Computed values

* MgPt₃O₆ [Cmmm, No. 65], magnesium-site calcium, site fraction 1/6: PBEsol energy of substitution -0.94 eV
* YAgS₂ [P3m1, No. 156], silver-site zinc, site fraction 1/9: HSE06 (remark: doubtful: it includes the strain energy of another functional's geometry) energy of substitution 1.05 eV
* tantalum diboride [P-3m1, No. 164], tantalum-site gallium, site fraction 1/18: MS0 (remark: doubtful: it includes the strain energy of another functional's geometry) energy of substitution 3.53 eV
* Hf₄Se₇Te [P3m1, No. 156], selenium-site antimony (site 6 of 7), site fraction 1/21: rVV10 energy of substitution 2.53 eV
* PdCuZnAl [P4mm, No. 99], zinc-site lithium, site fraction 1/8: MACE-MPA-0 (machine-learned potential) energy of substitution -0.26 eV
* Mg₂CrMn₃S₈ [R-3m, No. 166], sulfur-site phosphorus (next to 1 Mg and 3 Mn), site fraction 1/16: SevenNet-l3i5 (machine-learned potential) energy of substitution 1.23 eV
* Mg₃La₄Ag [P4/mmm, No. 123], silver-site indium, site fraction 1/4: r²SCAN+SOC (remark: doubtful: it includes the strain energy of another functional's geometry) energy of substitution -0.69 eV
* Hf₃S₃Se₂Te [P3m1, No. 156], tellurium-site bromine, site fraction 1/4: r²SCAN+D3(BJ)-ATM energy of substitution -0.87 eV
* stannite Cu₂HgSiTe₄ [I-42m, No. 121], copper-site platinum, site fraction 1/8: PBEsol energy of substitution 0.56 eV
* Mg3WN4 [Pmn21], Ta substituting for W, 1 in 4: HSE06 (remark: doubtful: it includes the strain energy of another functional's geometry) energy of substitution 1.02 eV
* KLiS [P6₃/mmc, No. 194], sulfur-site bromine, site fraction 1/8: PBEsol energy of substitution 1.15 eV
* V₄MoCr₃ [Pmmm, No. 47], chromium-site cobalt (14-fold site), site fraction 1/12: PBEsol energy of substitution -0.55 eV